Computed values

| compound | system | method | remark | result |
|---|---|---|---|---|
| threefold-coordinated Ga atom with one dangling bond and three N neighbours, near the interface between SiO2 and the polar faces of GaN | 0.7 Å into the GaN from interface 1, the Ga face, (0001), of GaN against SiO2, total charge 0, reaction: Ga• + H2 → Ga-H + H | RPBE | one path at one site in one model; the released atom ends up bonded, not free; not checked against measurements | reverse barrier 0.55 eV |
| Ti(0001) whose terrace holds 7.6 F atoms per nm² | etch step *TiF + *F → TiF2(g) (the Ti is an adatom, and takes F from the terrace), lateral cell area of 1.19 nm² | RPBE//r²SCAN+rVV10 | not checked against measurements; its electronic state is in doubt; r2SCAN+rVV10's magnetism here may be an artefact | reverse barrier (from the adsorbed products) 0.19 eV |
| near-interface regular oxygen atom, a-HfO2 on a-In2O3 | 0.5 Å into the amorphous In2O3 from interface 2, total charge +1, reaction: O-H → H on another O, sought towards the channel's middle | DFT-HSE06 | one path at one site in one model; the products have a lower arrangement; not checked against measurements | reverse barrier 0.14 eV; reaction energy (final less initial state) 0.28 eV |
| bare GaN(10-10) slab | etch step COF2(g) → COF (on 1 Ga and 1 N) + F (on 1 Ga) (COF2 breaking its C-F bond), periodic slab with a lateral area of 0.99 nm² | RPBE//r²SCAN+rVV10 | not checked against measurements; a barrierless path may exist; the path starts from an adduct; the saddle covers only a later part of the step; the saddle covers only part of the step | reverse barrier 2.00 eV |
| Si0.5Ge0.5(100)-(2×1) surface, each dimer atom capped by one F | etch step (*Si)GeF3 + *Si-F → *Si + *Si + GeF4(g) (GeF4 leaving, with a neighbour's F; once the site has reacted with 2 F2), initial bond lengths at one Ge site: Ge–F 1.70, 1.74, 1.75 Å, Ge–Si 2.38 Å, cell area 1.22 nm² | r²SCAN+rVV10 | this method missed its lab check on barriers; a higher saddle may lie on the way; a lower path may exist; one random arrangement of the alloy; other bonds change too; the saddle covers only a later part of the step; the saddle covers only part of the step | reverse barrier (from an intermediate) 0.85 eV |
| SiO2 on strained Si0.75Ge0.25(110), lattice-matched in-plane to Si | Si dangling bond (backed by three Si, a centre of the Pb family) near the interface, 0.9 Å into the Si0.75Ge0.25 from interface 1, total charge 0, reaction: Si• + H2 → Si-H + H | HISS | one path at one site in one model; the released atom ends up bonded, not free; the products have a lower arrangement; the same calculation in HSE06 missed its lab check | reverse barrier 0.92 eV |
| an N dangling bond (backed by two Si and one Al) near the interface of Si3N4 on the polar faces of Al0.25Ga0.75N | 1.2 Å into the amorphous Si3N4 from interface 1, the metal face, (0001), of Al0.25Ga0.75N against Si3N4, total charge +1, reaction: N-H + H on an anion → bare N + H2 | DFT-r2SCAN | one path at one site in one model; an end point may not be fully relaxed; the end is hardly a minimum; more than one step, with one saddle converged; a lower spin state wasn't relaxed; no saddle lies above both ends; not checked against measurements | reverse barrier 0.00 eV |
| unmodified anatase TiO2(101) | etch step *TiCl3 + HCl(g) → *TiCl3-Cl + H (on 1 O) (HCl splitting its H-Cl bond; once the site has reacted with 3 HCl), lateral cell area of 1.16 nm² | RPBE//r²SCAN+rVV10 | not checked against measurements; a higher saddle may lie on the way; a lower path may exist; other bonds change too; the product isn't quite the equation's; the saddle covers only a later part of the step; the saddle covers only part of the step; the saddle may be that of another motion | reverse barrier 0.34 eV |
| near-interface Si dangling bond with three O neighbours in SiO2/Si(001) (model 4) | 3.3 Å into the amorphous SiO2 from interface 1, total charge 0, reaction: Si• + H2 → Si-H + H | LC-ωPBE | one path at one site in one model; the products have a lower arrangement; the same calculation in HSE06 missed its lab check | reverse barrier 0.35 eV; reaction energy (final less initial state) 0.21 eV |
| near-interface Si dangling-bond defect (two Ge neighbors, one O neighbor) in HfO2/SiO2/strained Si0.75Ge0.25(001) (lattice-matched in plane to Si) | 0.4 Å into the Si0.75Ge0.25 from interface 4, the lower (001) face of Si0.75Ge0.25 against SiO2, total charge 0, reaction: Si• + NH3 → Si-NH2 + H | LC-ωPBE | one path at one site in one model; the bonds that change differ from those named; the end was held apart, and is no minimum; the released atom ends up bonded, not free; a doubtful saddle; no saddle lies above both ends; not checked against measurements | reverse barrier 0.00 eV |
| V_O defect in the interface region of a-Al2O3 on a-InGaZnO4 | 2.4 Å into the amorphous InGaZnO4 from interface 1, total charge +1, reaction: H in the O vacancy → the vacancy + H on a nearby anion | HISS | one path at one site in one model; the products have a lower arrangement; not checked against measurements | reverse barrier 1.38 eV |
| Ge(100)-2×1 with the dangling bond of every dimer atom saturated by one Br | etch step (*Ge)2GeBr2 + HF(g) → (*Ge)GeBr2F + *GeH (HF breaking the Ge-Ge back bond; once the site has reacted with 1 Br2), periodic slab with a lateral area of 1.28 nm² | RPBE//r²SCAN+rVV10 | r2SCAN+rVV10 missed its lab check on barriers; a barrierless path may exist; a higher saddle may lie on the way; a ligand bridges two atoms, which the equation doesn't show; includes the strain of a crowded layer; other bonds change too; the saddle covers only a later part of the step; the saddle covers only part of the step | reverse barrier 0.07 eV |
| hydroxylated rutile SnO2(110) with 4.7 terminal OH and 4.7 bridging OH per nm² | reaction O-H* + O-Sn(NMe2)3* → (O)2Sn(NMe2)2* + HNMe2 (later ligand exchange; following O-H* + Sn(NMe2)4 → O-Sn(NMe2)3* + HNMe2; the grafted Sn is bonded to one O and one OH of the surface), 1.29 nm² slab cell | RPBE//r²SCAN+rVV10 | r2SCAN+rVV10 missed its lab check on barriers; a lower path may exist; other bonds change too; sensitive to the slab's thickness | reverse barrier (from the adsorbed products) 0.54 eV; overall barrier (largest rise from any state to a later one, desorption included) 0.30 eV |
| Si(100)-2×1 with the dangling bond of every dimer atom saturated by one Cl | etch step (*O)(*Si)(*SiCl)SiCl + Cl2(g) → (*O)(*Si)SiCl2 + *SiCl2 (Cl2 breaking the Si-Si dimer bond; O inserted in one of its back bonds), periodic slab with a lateral area of 1.18 nm² | HSE06-D3(BJ)//r²SCAN+rVV10 | r2SCAN+rVV10 missed its lab check on barriers; a lower path may exist; the molecule's second half may instead land elsewhere or escape | reverse barrier 2.84 eV |
| V_O defect in the interface region of a-HfO2 on a-InGaZnO4 | 5.6 Å into the amorphous HfO2 from interface 2, total charge +2, reaction: H in the O vacancy + H on a nearby anion → the vacancy + H2 | HISS | one path at one site in one model; the H2 is bound to the site; an end point may not be fully relaxed; may include a change elsewhere in the stack; more than one step, with one saddle converged; the path dips below its end; not checked against measurements | reverse barrier 0.77 eV |
| a Ga dangling bond (backed by three N) near the interface of HfO2 on GaN(0001) | 0.7 Å into the GaN from interface 1, the Ga face, (0001), of GaN against HfO2, total charge 0, reaction: Ga• + H2 → Ga-H + H | DFT-r2SCAN | one path at one site in one model; the end was held apart, and is no minimum; the released atom ends up bonded, not free; a doubtful saddle; no saddle lies above both ends; not checked against measurements | reverse barrier 0.00 eV |
| N_2O≡Si dangling bond near the Si(001)/Si2N2O interface | 3.4 Å into the amorphous Si2N2O from interface 2, total charge +1, reaction: Si-H + H on an anion → bare Si + H2 | DFT-HSE06 | one path at one site in one model; the bonds that change differ from those named; not checked against measurements | reverse barrier 0.74 eV |
| Si dangling bond (backed by three N) near the interface of SiO2 on Si3N4 | 2.0 Å into the amorphous Si3N4 from interface 1, total charge 0, reaction: Si-H → bare Si + H on a nearby anion | HISS | one path at one site in one model; the products have a lower arrangement; not checked against measurements | reverse barrier 1.61 eV; reaction energy (final less initial state) 2.03 eV |
| clean Ge(001)-(2×1) apart from the reaction site | reaction SiH2* → SiH* + H* (decomposition of an adsorbed fragment; the group's H moves to a surface Ge atom that is bonded to its site) bridging neighbouring atoms of two dimers in one row (Ge and Sn), 2.56 nm² slab cell | HSE06-D3(BJ)//r²SCAN+rVV10 | r2SCAN+rVV10 missed its lab check on barriers; other bonds change too; the surface rearranged as it relaxed | reverse barrier 0.34 eV |
| bare Ru(0001) | reaction Ru(dmbd)(CO)3 → C9H9O3Ru* + H* (dissociative adsorption; dmbd = 2,3-dimethylbutadiene), 1.01 nm² cell | r²SCAN+rVV10 | this method missed its lab check on barriers; a further reaction gives a lower product; a lower path may exist; other bonds change too | reverse barrier 1.65 eV |
| near-interface regular oxygen atom, a-Al2O3 on a-InGaZn4O7 | 0.2 Å into the amorphous Al2O3 from interface 1, total charge +1, reaction: O-H → H on another O, sought towards the channel's middle | HISS | one path at one site in one model; not checked against measurements | reverse barrier 1.38 eV |
| an O vacancy near the interface of amorphous HfO2 on amorphous InGaZn4O7 | 6.7 Å into the amorphous InGaZn4O7 from interface 1, total charge +2, reaction: H in the O vacancy + H on a nearby anion → the vacancy + H2 | HISS | one path at one site in one model; not checked against measurements | reverse barrier 0.50 eV |
| ordinary bond between two As atoms in the near-interface region of Al2O3 on (001)-oriented, As-terminated In0.5Ga0.5As | 1.2 Å into the In0.5Ga0.5As from interface 2, the lower As-terminated (001) face of In0.5Ga0.5As against Al2O3, total charge 0, reaction: As-As + H2O → As-OH + H-As | HISS | one path at one site in one model; an end point may not be fully relaxed; the end is hardly a minimum; more than one step, with one saddle converged; not checked against measurements | reverse barrier 0.05 eV |
| an O vacancy near the interface of amorphous Al2O3 on amorphous In3GaZn2O8 | 2.6 Å into the amorphous In3GaZn2O8 from interface 1, total charge 0, reaction: the O vacancy + H2 → 2 H on its cations | DFT-r2SCAN | one path at one site in one model; not checked against measurements | reverse barrier 0.91 eV |
| Pt(111) with 8.4 F per nm² on its terrace | etch step *PtF3 + *F → PtF4(g) (the Pt is an adatom, and takes F from the terrace), 1.07 nm² cell | RPBE//r²SCAN+rVV10 | not checked against measurements; a higher saddle may lie on the way | reverse barrier (from the adsorbed products) 0.81 eV |
| α-cristobalite SiO2(101) with 4.9 Q3 silanols (single Si-OH) per nm² | reaction O-SiMe2(NMe2)* + MeOH → O-SiMe2(OMe)* + HNMe2 (co-reactant's ligand exchange; following O-H* + SiMe2(NMe2)2 → O-SiMe2(NMe2)* + HNMe2; the grafted Si is bonded to one O of the surface), 1.63 nm² slab cell | rev-vdW-DF2//r²SCAN+rVV10 | r2SCAN+rVV10 missed its lab check on barriers; a higher saddle may lie on the way; the by-product is still bonded | reverse barrier (from the adsorbed products) 0.07 eV |
| near-interface regular oxygen atom, a-HfO2 on a-In3GaZn2O8 | 2.8 Å into the amorphous In3GaZn2O8 from interface 2, total charge +1, reaction: O-H → H on another O, sought towards the channel's middle | DFT-HSE06 | one path at one site in one model; the products have a lower arrangement; not checked against measurements | reverse barrier 0.44 eV; reaction energy (final less initial state) -0.40 eV |
| amorphous-phase HfO2, θ(F) = 6.7 nm⁻² | etch step *HfF4 + HF(g) → *HfF4-F + H (on 1 O) (HF splitting its H-F bond), Hf site with initial d(Hf–O) = 1.96, 2.03, 2.03 Å and d(Hf–F) = 2.16, 2.18, 2.25, 2.43 Å, 1.19 nm² supercell | ωB97M-V//r²SCAN+rVV10 | not checked against measurements; a barrierless path may exist; a higher saddle may lie on the way; one patch of a glass that a learned potential made; one site of one small amorphous model; other bonds change too; the product isn't quite the equation's; the saddle covers only a later part of the step; the saddle covers only part of the step; the surface is metastable, as it has a lower form | reverse barrier 0.19 eV |
| an As dangling bond (backed by three Ga) near the interface of HfO2 on GaAs(110) | 1.3 Å into the GaAs from interface 1, the upper (110) face of GaAs against HfO2, total charge 0, reaction: As• + H2 → As-H + H | RPBE | one path at one site in one model; the released atom ends up bonded, not free; an end point may not be fully relaxed; no saddle lies above both ends; not checked against measurements | reverse barrier 0.00 eV |
| V_O defect in the interface region of a-HfO2 on a-SiO2 | 1.2 Å into the amorphous HfO2 from interface 1, total charge +2, reaction: H in the O vacancy + H on a nearby anion → the vacancy + H2 | HISS | one path at one site in one model; an end point may not be fully relaxed; may include a change elsewhere in the stack; not checked against measurements | reverse barrier 0.93 eV |
| CoCl2(10-14) | ligand transfer Cl* + Zn(C2H5)2 → C2H5* + ZnCl(C2H5), which hands C2H5 to a top Co atom (originally bonded to 5 Cl), 1.49 nm² cell | r²SCAN+rVV10 | this method missed its lab check on barriers; a lower path may exist; a spin crossing wasn't calculated; its electronic state is in doubt | reverse barrier (from the adsorbed products) 0.42 eV; overall barrier (largest rise from any state to a later one, desorption included) 1.71 eV |
| an O vacancy near the interface of amorphous Al2O3 on amorphous SiO2 | 2.6 Å into the amorphous Al2O3 from interface 1, total charge +1, reaction: H in the O vacancy → the vacancy + H on a nearby anion | HISS | one path at one site in one model; the products have a lower arrangement; not checked against measurements | reverse barrier 0.65 eV; reaction energy (final less initial state) 3.22 eV |